Within RS-DDH, beta-cristobalite SiO2 (I-42d) is found to have an onset of strong absorption (10 per μm) of 11.96 eV, a reflectance at 589 nm of 2.557 %, a refractive index at 589 nm of 1.381, an extinction coefficient at 589 nm of 0.000, a refractive index at 193 nm of 1.426 and an extinction coefficient at 193 nm of 0.000. When SiO2 (quartz, P3121) is measured, the refractive index is 1.544 (optical frequencies).